Calculated properties

According to DFT-HSE06, CaHBr (P4/nmm) has a calculated direct gap E_g^dir of 5.20 eV and a calculated electronic band gap E_g with SOC included of 5.15 eV.

At the Boltzmann equation in r²SCAN+U, with Ca's mass set to 232 level, CaThV2O8 (I-4) (temperature: 300, mass of: Ca, mass: 232.0) shows a four-phonon scattering fraction for heat-carrying phonons at 300 K (BTE, r2SCAN+U, one element's mass changed) of 4.1 %, a κ-weighted median phonon MFP at 300 K with mass substitution on one element (Boltzmann transport, r2SCAN with Hubbard U) of 48.3 nm, an a-axis lattice thermal conductivity at 300 K (BTE, r2SCAN+U, atomic mass of one element modified) of 2.61 W/(m·K), a κ_lat,b(300 K) from r²SCAN+U BTE calculations with the mass of one atomic species changed of 2.61 W/(m·K) and a c-axis lattice thermal conductivity at 300 K from the Boltzmann transport equation in r2SCAN+U with the atomic mass of one element modified of 2.11 W/(m·K).

At the DFT-PBEsol level, CaGe (Cmcm) shows a cell volume per atom of 24.0 Å^3/atom.

According to at 0 K, r²SCAN, KBa₂V₄Si₂N₁₁ (P4bm) has a largest component of the clamped Pockels tensor of 7.31 pm/V, a largest product of refractive index cubed and clamped Pockels coefficient of 141.5 pm/V and a best-direction ratio of clamped n³r to the dielectric constant along the field of 9.12 pm/V.

At the r²SCAN+rVV10 level, K2HgSnTe4 (I-42m) shows a B_0 of 21 GPa.

According to DFT-r2SCAN, Ta₃Te₄ (P6₃/m) has a charge-current spin polarization P_j (majority spin positive) of 0.00 %, a smallest principal value of the plasma frequency tensor of 0.68 eV, a largest principal component of the r2SCAN plasma frequency tensor of 3.25 eV, a resistivity–mean free path product of 40.2 10⁻¹⁶ Ω m², a best-axis ρλ product of 14.8 10⁻¹⁶ Ω m² and a ρ_0λ along the worst transport axis of 280.3 10⁻¹⁶ Ω m².

At the DFT-r2SCAN level, CaZrN₂(10-14) surface (R-3m) shows an ionization potential of 3.44 eV.

According to DFT-r2SCAN, K₂F(01-11) surface (P-3m1) has an E_surf of 0.09 J m-2.

According to DFT-HSE06, CdAlAsTe (R3m) has a calculated direct gap E_g^dir of 1.09 eV, a crystallographic density D_x of 5.02 g/cm³ and an E_hull (compound itself excluded from the hull) of 124 meV per atom.

At the r²SCAN+rVV10 level, SrIr2Ge2 (I4/mmm) shows a shear modulus of elasticity of 77 GPa and a modulus of elasticity in tension of 187 GPa.

At the r²SCAN+U level, ZnNi4O5 (I4/m) shows a cell volume per atom of 9.3 Å^3/atom.

At the DFT-r2SCAN level, Ca₂TaNbO₄F₂ (Pm) (temperature: 300) shows a lattice thermal conductivity along the most conductive direction at 300 K (BTE, r2SCAN) of 10.46 W/(m·K), a direction-averaged phonon thermal conductivity of the isotopically pure crystal at 300 K from the Boltzmann transport equation with r2SCAN of 7.77 W/(m·K), a fractional four-phonon contribution to the inverse lifetime of heat-carrying phonons at 300 K from Boltzmann transport theory at the r2SCAN level of 6.7 %, a thermal-conductivity-weighted median phonon mean free path at 300 K from r2SCAN BTE calculations of 41.1 nm, a r2SCAN phonon thermal conductivity in the a direction at 300 K from Boltzmann transport theory of 10.33 W/(m·K) and a lattice thermal conductivity along the b axis at 300 K (BTE, r2SCAN) of 10.46 W/(m·K).